Simulation summary

When the point defect Y_{i} in diamond cubic Si (charge 0, spin 3/2, about Td symmetry, nucleus: Si with 4 Si at 2.33 to 2.35 Å, 4.56 Å from the atom with the most spin, mean of 12 alike) is calculated with r2SCAN on HSE06 geometries (remark: the ground state is unsure; probably depends on the cell's size; the isotropic part lacks core polarization), the isotropic ²⁹Si hyperfine coupling a is -7.14 MHz and the axial ²⁹Si hyperfine coupling b (A∥ = a + 2b) is 0.10 MHz.